First-principles data

With DFT (PBEsol), we obtain for GeNTi2 (R-3m) a calculated energy gap of 0.00 eV.
With r2SCAN meta-GGA, we obtain for Cl6MnRbSc (P312) a calculated energy gap of 3.07 eV.
With WC, we obtain for HfOZr (P3m1) (+2.4% [0001]/[1-100] shear strain) a calculated energy gap of 0.00 eV.
Calculations on Al2GaIr6Zn3 (Immm) (+3.6% [001]/[010] shear strain) with DFT (PBEsol) yield a calculated energy gap of 0.00 eV.